* Ga6NP5 (No. 156): GFN1-xTB (tight binding) atomic volume 21.0 A^3/atom
* Cs2MnF2Br4 (I4/mmm): r2SCAN atomic volume 32.0 A^3/atom
* ScTa2Ga4 (No. 139): HSE06 formation energy per atom -0.45 eV atom⁻¹
* C4H6N2Se3 (No. 14): r2SCAN+D3(BJ) atomic volume 13.3 A^3/atom
* FrTlMnF5 (No. 47): HSE06 atomic volume 21.7 A^3/atom
* Cs3In3As2 (No. 166): PBEsol computed band gap 0.00 eV
* InGaSe2Te (No. 8): r2SCAN+D3(BJ) formation energy per atom -0.50 eV atom⁻¹
* Ni3GeS4 (No. 25): HSE06 density of states N(E) averaged over approximately E_F ± 0.2 eV 0.380 states/eV per atom